First-principles data

cadmium diarsenide [I4<sub>1</sub>22, no. 98] (+1.6% uniaxial strain along [001]) was studied in r2SCAN, where its lowest zone-centre optic mode frequency (negative when imaginary) equals 51.93 cm^-1. Within HSE06, Sc<sub>2</sub>PbHfO<sub>6</sub> [R3, no. 146] (on the lattice of Sc2PbTiO6) is found to have a lowest zone-centre optic mode frequency (negative when imaginary) of 89.26 cm^-1.